DFT results

formula & symmetry & functional & remark & ΔH$_f$ [eV per atom] \\
\hline
Ge2BiAsTe5 & Cm & optB88-vdW & doubtful: it includes the strain energy of another functional's geometry & -0.05 \\
CdZnGeS$_4$ & I$\bar{4}$ & DFT-LDA & - & -0.64 \\